DFT results

When interstitial Rh in TiTaN2 (I41/amd) (an ordered alloy) is calculated with r2SCAN (remark: not checked against measurements), the E$_{sol}$(Rh) vs. bulk Rh is 7.44 eV.

We ran r²SCAN+rVV10 on r²SCAN geometries on an interstitial rhodium impurity in amorphous hydrogenated carbon (a-C:H, 36% H) (in charge state +1, E$_{F}$ = (E$_{VBM}$ + E$_{CBM}$)/2, averaged over the most favourable site per cell) (remark: not checked against measurements; the glass is a bond-switching model; the glass settled further in some cells) and found that its incorporation energy with respect to bulk Rh is 2.65 eV and its E$_{sol}$ vs. isolated Rh atom is -3.14 eV.

When a substitutional zirconium impurity at the tantalum site in N$_{5}$Ta$_{4}$ (I4/m) is calculated with r2SCAN (remark: not checked against measurements), the heat of solution of zirconium (references: bulk Zr and bulk Ta) is -1.33 eV.

When one H2O molecule in non-crystalline Nb$_{2}$O$_{5}$ (at the minimum-energy site of one simulation cell, centre 2.4 Å from the closest atom of the guest-free glass, closest contact H···O = 1.64 Å) is calculated with r²SCAN on r²SCAN+rVV10 geometries (remark: not checked against measurements; a learned potential made the glass; for the intact gas, which may also react with the glass), the binding energy of the dissolved species in the host (free gas as zero, negative if bound) is -1.25 eV.

We ran optB86b-vdW on r²SCAN geometries on interstitial magnesium in dimolybdenum carbide (Mo$_{2}$C) (Pbcn) (remark: not checked against measurements) and found that its E$_{sol}$(Mg) vs. bulk Mg is 5.47 eV.

We ran DD-PBE0 on r²SCAN geometries on interstitial Fe in organosilicate glass (SiCOH) with a CH3/Si ratio of 2/3 (in charge state +2, E$_{F}$ = (E$_{VBM}$ + E$_{CBM}$)/2, averaged over the most favourable site per cell) (remark: not checked against measurements; the glass is a bond-switching model) and found that its E$_{sol}$ vs. isolated Fe atom is -1.35 eV.

We ran RPBE on r²SCAN geometries on a substitutional tin impurity at the nickel site in dinickel silicide (Ni$_{2}$Si) (Pnma) (lowest of the nonequivalent sites, elemental-reference or zero-vacancy-energy bounds for the rich limits, equilibrium with other compounds disregarded) (remark: not checked against measurements) and found that its defect formation energy of dissolved Sn, Ni-rich chemical potentials, bulk Sn reference is 3.35 eV and its defect formation energy of dissolved Sn, Si-rich chemical potentials, bulk Sn reference is 2.58 eV.

We ran r²SCAN+rVV10 on rescaled r²SCAN geometries on the bound F–vacancy pair, with the vacancy on the Co site, in cobalt disilicide (CoSi$_{2}$) (Fm-3m) (fluorine absorbed from gaseous F$_{2}$ at a site bordered by 2 Si, counting the cost of creating the vacancy by moving one Co to its elemental phase) (remark: not checked against measurements) and found that its heat of solution without zero-point correction is 0.07 eV and its ΔE$_{sol}$ (with r2SCAN ZPE correction) is 0.09 eV.

When an additional potassium atom in the amorphous SnO$_{2}$ matrix (in charge state +1, E$_{F}$ = (E$_{VBM}$ + E$_{CBM}$)/2, averaged over the most favourable site per cell) is calculated with PBEsol on r²SCAN geometries (remark: not checked against measurements; a learned potential made the glass), the incorporation energy with respect to bulk K is -2.93 eV and the E$_{sol}$ vs. isolated K atom is -3.85 eV.

When the bound Ar–vacancy pair, with the vacancy on the Si site, in titanium disilicide (TiSi$_{2}$) (Cmcm) (most stable inequivalent Si site, Ar with 4 Ti + 8 Si neighbours, including the vacancy formation energy, gaseous Ar reference, Si removed to elemental Si) is calculated with r2SCAN (remark: not checked against measurements), the heat of solution without zero-point correction is 6.90 eV and the dissolution energy including zero-point vibrational energy is 6.94 eV.

When interstitial Pd in Zr (P63/mmc) is calculated with PBEsol on r²SCAN geometries (remark: not checked against measurements), the E$_{sol}$(Pd) vs. bulk Pd is 0.80 eV.

We ran r2SCAN on interstitial chromium in molybdenum phosphide (MoP) (P-6m2) (remark: not checked against measurements) and found that its E$_{sol}$(Cr) vs. bulk Cr is 5.03 eV.

When an additional rhenium atom in the amorphous Ta$_{50}$C$_{25}$N$_{25}$ matrix (optimized from starting points in the largest free-volume pockets, avg. over sites) is calculated with RPBE on r²SCAN geometries (remark: not checked against measurements; a learned potential made the glass; the glass settled further at some sites), the incorporation energy with respect to bulk Re is 0.78 eV.

We ran RPBE on r²SCAN geometries on an extra Au atom in amorphous WSi2 (relaxed from the largest voids, mean over sites) (remark: not checked against measurements; a learned potential made the glass) and found that its incorporation energy with respect to bulk Au is 0.48 eV.

We ran PBEsol on r²SCAN geometries on a substitutional osmium impurity at the titanium site in RuTi (Pm-3m) (remark: not checked against measurements; may not be converged with the cell's size) and found that its heat of solution of osmium (references: bulk Os and bulk Ti) is 2.91 eV.

We ran PBEsol on r²SCAN geometries on a substitutional titanium impurity at the tantalum site in N$_{6}$Ta$_{5}$ (P6$_{3}$/mcm) (lowest-energy inequivalent site) (remark: not checked against measurements) and found that its heat of solution of titanium (references: bulk Ti and bulk Ta) is -1.65 eV.